DFT results

low-density a-InGaZnO$_{4}$ (ρ = 5.53 g/cm³), O atom (bonded to 2 In and 2 Zn; 3.39 Å from the defect) at an O vacancy (charge 0; the missing O was bonded to 2 In and 1 Ga; nearest metals In at 1.9 Å, In at 2.0 Å, Ga at 2.9 Å, Zn at 3.9 Å and Zn at 4.0 Å) by r²SCAN (remark: not checked against measurements; a learned potential made the glass; with the core hole its sign may differ) -> O 1s binding energy shift without final-state effects, relative to the O average in the defect-free film -0.23 eV, O 1s binding energy shift in the initial-state approximation, relative to the same atom without the defect -0.05 eV